Computed values

| Crystal | Space group | Method | Lowest optical phonon at the zone centre (negative if imaginary) [cm⁻¹] |
|---|---|---|---|
| CsB₃C₅ | No. 38 | SevenNet-l3i5 (machine-learned potential) | 52.76 |